Simulation summary

According to PET-MAD corrected by r2SCAN, BaAl2O4 (barium monoaluminate) in No. 182 (temperature: 1200) has a mean αL (300–1200 K) from MD with a DFT-corrected interatomic potential of 9.5 ppm/K, a difference between the largest and smallest axial thermal expansion coefficients over 300–1200 K from molecular dynamics with a DFT-corrected potential of 5.8 ppm/K and a magnitude of the average coefficient of linear thermal expansion between 300 and 1200 K of 9.5 ppm/K.

According to PET-OMat corrected by r2SCAN, UTiO5 in No. 15 (temperature: 1200) has a mean αL (300–1200 K) from MD with a DFT-corrected interatomic potential of 7.3 ppm/K, a difference between the largest and smallest axial thermal expansion coefficients over 300–1200 K from molecular dynamics with a DFT-corrected potential of 1.7 ppm/K and a magnitude of the average coefficient of linear thermal expansion between 300 and 1200 K of 7.3 ppm/K.

According to PET-MAD corrected by r2SCAN, defect pyrochlore TlTaO3 has a mean αL (300–1200 K) from MD with a DFT-corrected interatomic potential of 8.6 ppm/K, a magnitude of the average coefficient of linear thermal expansion between 300 and 1200 K of 8.6 ppm/K and a difference between the largest and smallest axial thermal expansion coefficients over 300–1200 K from molecular dynamics with a DFT-corrected potential of 0.0 ppm/K.

According to PET-MAD corrected by r2SCAN, TiNb3O6 in No. 148 has a mean αL (300–1200 K) from MD with a DFT-corrected interatomic potential of 7.6 ppm/K, a magnitude of the average coefficient of linear thermal expansion between 300 and 1200 K of 7.6 ppm/K and a difference between the largest and smallest axial thermal expansion coefficients over 300–1200 K from molecular dynamics with a DFT-corrected potential of 0.6 ppm/K.

At the PET-OMat corrected by r2SCAN, by classical dynamics level, B-type terbium sesquioxide shows a mean αL (300–1200 K) from MD with a DFT-corrected interatomic potential of 11.1 ppm/K.

According to PET-OMat corrected by r2SCAN, Nd2Si2O7 (neodymium disilicate) in No. 12 (temperature: 1200) has a mean αL (300–1200 K) from MD with a DFT-corrected interatomic potential of 0.5 ppm/K and a magnitude of the average coefficient of linear thermal expansion between 300 and 1200 K of 0.5 ppm/K.

According to PET-MAD corrected by r2SCAN, cubic perovskite RbPaO3 (temperature: 1200) has a mean αL (300–1200 K) from MD with a DFT-corrected interatomic potential of 7.5 ppm/K, a difference between the largest and smallest axial thermal expansion coefficients over 300–1200 K from molecular dynamics with a DFT-corrected potential of 0.0 ppm/K and a magnitude of the average coefficient of linear thermal expansion between 300 and 1200 K of 7.5 ppm/K.

According to PET-MAD corrected by r2SCAN, BaTa2O6 (barium metatantalate) in No. 225 (temperature: 1200) has a mean αL (300–1200 K) from MD with a DFT-corrected interatomic potential of 6.9 ppm/K, a difference between the largest and smallest axial thermal expansion coefficients over 300–1200 K from molecular dynamics with a DFT-corrected potential of 0.0 ppm/K and a magnitude of the average coefficient of linear thermal expansion between 300 and 1200 K of 6.9 ppm/K.